Crystal	System	Functional	Remark	E_B(O 1s) − ⟨E_B(O 1s, defect-free film)⟩ [eV]
non-crystalline InGaZnO4 formed by cooling at 270 kelvin per picosecond	O atom (neighbours Ga at 1.98 Å (which has 6 O), Ga at 1.99 Å (4 O), In at 2.26 Å (5 O), In at 2.47 Å (5 O); 2.49 Å from the defect) at an O vacancy holding one H (charge -1; as H on metal; the missing O was bonded to 1 In, 1 Ga and 2 Zn; nearest metals Ga at 1.9 Å, In at 2.2 Å, Zn at 2.2 Å, Zn at 2.7 Å and Zn at 3.6 Å)	LAK ΔSCF on r²SCAN geometries	not checked against measurements; a learned potential made the glass; it may ionize in a larger cell; metals trap two of the electrons, and in HSE06 such forms are almost never as stable as charge +1; without the cell's charged background, about 0.2 eV higher per unit of positive charge	-0.40